DFT results

HSE06 gives a H–N defect pair (H$_\text{i}$–N$_\text{O}$) in baddeleyite-type HfO$_{2}$ (remark: the host may rearrange around N_O–H_i(+6); N_O–H_i(+6) may not be converged; N_O(+5) may not be converged) a pair binding energy (N$_\text{O}^{+5}$ + H$_\text{i}^{+1}$ -> (N$_\text{O}$-H$_\text{i}$)$^{+6}$, energy released on pairing) of -0.85 eV.